Q: What does PBE0-D3(BJ)//ωB97X-D3(BJ) give for the gas-phase dissociative ionization e⁻ + SnMe3(tBu) → SnMe2(tBu) + CH3⁺ + 2 e⁻ (remark: not checked against measurements)?
A: The thermochemical reaction threshold ΔE(0 K) is 12.86 eV.

Q: What does ωB97M-V//ωB97X-D3(BJ) give for the gas-phase dissociative ionization e⁻ + Al(CH2tBu)Cl2 → AlCl2 + CH2tBu⁺ (rearranged) + 2 e⁻ (remark: not checked against measurements)?
A: The thermochemical reaction threshold ΔE(0 K) is 9.91 eV.

Q: What does CCSD(T)//ωB97X-D3(BJ) give for the gas-phase dissociative electron attachment e⁻ + BMe3(PH3) → BMe2(PH3) + CH3⁻ (remark: not checked against measurements)?
A: The thermochemical reaction threshold ΔE(0 K) is 3.53 eV.

Q: What does r²SCAN-D4//ωB97X-D3(BJ) give for the polar dissociation of an isolated Rh(CO)(PF$_{3}$) molecule to Rh(CO)⁺ and PF$_{3}$⁻ by electron impact (remark: not checked against measurements)?
A: The thermochemical reaction threshold ΔE(0 K) is 9.95 eV.

Task: estimate the r²SCAN-D4//ωB97X-D3(BJ) result for the dissociative attachment process e + AuCl(PF$_{3}$) → Cl⁻ + Au(PF$_{3}$) in the gas phase (remark: not checked against measurements).
Answer: thermochemical reaction threshold ΔE(0 K) 0.98 eV

Task: estimate the r²SCAN-D4//ωB97X-D3(BJ) result for the gas-phase dissociative electron attachment e⁻ + SnMe(CF3) → Sn(CF3) + CH3⁻ (remark: not checked against measurements).
Answer: thermochemical reaction threshold ΔE(0 K) 2.36 eV

Q: What does PBE0-D3(BJ)//ωB97X-D3(BJ) give for the gas-phase dissociative electron attachment e⁻ + MoF4Cl2 → MoF3Cl2⁻ + F (remark: not checked against measurements)?
A: The thermochemical reaction threshold ΔE(0 K) is -0.44 eV.

Q: What does B2GP-PLYP-D3(BJ)//ωB97X-D3(BJ) give for the gas-phase dissociative ionization e⁻ + Rh(allyl)(CO) → Rh(CO)⁺ + allyl + 2 e⁻ (remark: not checked against measurements)?
A: The thermochemical reaction threshold ΔE(0 K) is 11.04 eV.

Q: What does B2GP-PLYP-D3(BJ)//ωB97X-D3(BJ) give for the gas-phase dissociative ionization e⁻ + MoCp2Cl2 → MoCp2Cl⁺ + Cl + 2 e⁻ (remark: not checked against measurements; a ground state's spin is unsure)?
A: The thermochemical reaction threshold ΔE(0 K) is 9.14 eV.

Task: estimate the CCSD(T)//ωB97X-D3(BJ) result for the gas-phase dissociative electron attachment e⁻ + Sb(NMe2)2 → Sb(NMe2) + NMe2⁻ (remark: not checked against measurements; a ground state's spin is unsure).
Answer: thermochemical reaction threshold ΔE(0 K) 1.60 eV

Q: What does r²SCAN-D4//ωB97X-D3(BJ) give for the gas-phase dissociative electron attachment e⁻ + Rh(NH2)2 → Rh(NH2) + NH2⁻ (remark: not checked against measurements)?
A: The thermochemical reaction threshold ΔE(0 K) is 2.37 eV.

Q: What does PBE0-D3(BJ)//ωB97X-D3(BJ) give for the gas-phase dissociative ionization e⁻ + MoMeF3 → MoF3⁺ + CH3 + 2 e⁻ (remark: not checked against measurements)?
A: The thermochemical reaction threshold ΔE(0 K) is 11.78 eV.

Task: estimate the ωB97M-V//ωB97X-D3(BJ) result for the gas-phase dissociative ionization e⁻ + As(OEt) → As + OEt⁺ (rearranged) + 2 e⁻ (remark: not checked against measurements).
Answer: thermochemical reaction threshold ΔE(0 K) 8.95 eV

Q: What does PBE0-D3(BJ)//ωB97X-D3(BJ) give for the gas-phase dissociative ionization e⁻ + BBr2 → BBr⁺ + Br + 2 e⁻ (remark: not checked against measurements)?
A: The thermochemical reaction threshold ΔE(0 K) is 12.55 eV.

Task: estimate the B2GP-PLYP-D3(BJ)//ωB97X-D3(BJ) result for dissociative electron ionisation of an isolated GaH molecule (products: Ga, H⁺, 2 e⁻) (remark: not checked against measurements).
Answer: thermochemical reaction threshold ΔE(0 K) 16.29 eV

Q: What does CCSD(T)//ωB97X-D3(BJ) give for the gas-phase dissociative ionization e⁻ + SiMe(NC4H8) → SiMe + NC4H8⁺ (rearranged) + 2 e⁻ (ligand: pyrrolidino) (remark: not checked against measurements)?
A: The thermochemical reaction threshold ΔE(0 K) is 9.26 eV.

Task: estimate the r²SCAN-D4//ωB97X-D3(BJ) result for the gas-phase dissociative ionization e⁻ + SiEt(NMe2) → Si(NMe2) + C2H5⁺ + 2 e⁻ (remark: not checked against measurements).
Answer: thermochemical reaction threshold ΔE(0 K) 10.87 eV

Task: estimate the CCSD(T)//ωB97X-D3(BJ) result for the gas-phase ion-pair formation e⁻ + MoMeF4 → MoF4⁻ + CH3⁺ + e⁻ (remark: not checked against measurements).
Answer: thermochemical reaction threshold ΔE(0 K) 9.16 eV

Q: What does r²SCAN-D4//ωB97X-D3(BJ) give for the gas-phase dissociative ionization e⁻ + HfCp2Me → HfCpMe⁺ + Cp + 2 e⁻ (remark: not checked against measurements)?
A: The thermochemical reaction threshold ΔE(0 K) is 10.56 eV.

Task: estimate the B2GP-PLYP-D3(BJ)//ωB97X-D3(BJ) result for the gas-phase ion-pair formation e⁻ + iBu → C3H6⁺ + CH3⁻ + e⁻ (parent molecule: isobutyl radical) (remark: not checked against measurements).
Answer: thermochemical reaction threshold ΔE(0 K) 10.41 eV

Q: What does ωB97M-V//ωB97X-D3(BJ) give for the gas-phase dissociative electron attachment e⁻ + CMe4 → tBu⁻ + CH3 (parent molecule: neopentane) (remark: not checked against measurements)?
A: The thermochemical reaction threshold ΔE(0 K) is 3.80 eV.

Task: estimate the PBE0-D3(BJ)//ωB97X-D3(BJ) result for the gas-phase dissociative ionization e⁻ + nHexNH2 → CH3CH2CH2CH2CH2CH2NH + H⁺ + 2 e⁻ (parent molecule: hexylamine).
Answer: thermochemical reaction threshold ΔE(0 K) 17.71 eV

Task: estimate the ωB97M-V//ωB97X-D3(BJ) result for the gas-phase ion-pair formation e⁻ + CHBrI → CHI⁺ + Br⁻ + e⁻ (remark: not checked against measurements).
Answer: thermochemical reaction threshold ΔE(0 K) 8.40 eV

Q: What does ωB97M-V//ωB97X-D3(BJ) give for the gas-phase dissociative ionization e⁻ + AlMe2(NH2) → AlMe(NH2)⁺ + CH3 + 2 e⁻ (remark: not checked against measurements)?
A: The thermochemical reaction threshold ΔE(0 K) is 9.93 eV.

Q: What does CCSD(T)//ωB97X-D3(BJ) give for the ionizing collision of an electron with a free GeHI$_{3}$ molecule producing GeI$_{3}$ + H⁺ + 2e (remark: not checked against measurements)?
A: The thermochemical reaction threshold ΔE(0 K) is 16.61 eV.

Q: What does PBE0-D3(BJ)//ωB97X-D3(BJ) give for dissociative electron ionisation of isolated AlCl2(PH3) (products: AlCl2, PH3⁺, 2 e⁻) (remark: not checked against measurements)?
A: The thermochemical reaction threshold ΔE(0 K) is 10.34 eV.

Q: What does B2GP-PLYP-D3(BJ)//ωB97X-D3(BJ) give for the gas-phase dissociative electron attachment e⁻ + Ru(OMe)3 → Ru(OMe)2⁻ + OCH3 (remark: not checked against measurements)?
A: The thermochemical reaction threshold ΔE(0 K) is 1.41 eV.

Task: estimate the B2GP-PLYP-D3(BJ)//ωB97X-D3(BJ) result for the gas-phase dissociative ionization e⁻ + AlCl(NHtBu) → AlCl + NHtBu⁺ (rearranged) + 2 e⁻ (remark: not checked against measurements).
Answer: thermochemical reaction threshold ΔE(0 K) 7.20 eV

Q: What does CCSD(T)//ωB97X-D3(BJ) give for the gas-phase ion-pair formation e⁻ + InMe2F → InMeF⁺ + CH3⁻ + e⁻ (remark: not checked against measurements)?
A: The thermochemical reaction threshold ΔE(0 K) is 9.82 eV.

Task: estimate the CCSD(T)//ωB97X-D3(BJ) result for the gas-phase dissociative ionization e⁻ + SO2(OH) → SO2 + OH⁺ + 2 e⁻ (remark: not checked against measurements).
Answer: thermochemical reaction threshold ΔE(0 K) 13.99 eV

Q: What does ωB97M-V//ωB97X-D3(BJ) give for the gas-phase dissociative electron attachment e⁻ + AsH2(OiPr) → AsH(OiPr)⁻ + H (remark: not checked against measurements)?
A: The thermochemical reaction threshold ΔE(0 K) is 1.87 eV.

Task: estimate the CCSD(T)//ωB97X-D3(BJ) result for the gas-phase dissociative ionization e⁻ + SO → S + O⁺ + 2 e⁻ (remark: not checked against measurements).
Answer: thermochemical reaction threshold ΔE(0 K) 18.74 eV